We ran r2SCAN+rVV10 on one H2O molecule in organosilicate glass (SiCOH) with two methyl groups to three Si (modelled as Si27C18O45H54) (at one cell's bottleneck, centred 1.61 Å from the nearest atom of the undisturbed glass, closest contact H to O 2.07 Å, at the transition state) (remark: the glass is a bond-switching model; a lower path may be missing) and found that its 7th highest guest harmonic frequency in the frozen-host approximation is 170 cm⁻¹ and its 8th highest guest harmonic frequency in the frozen-host approximation is 110 cm⁻¹.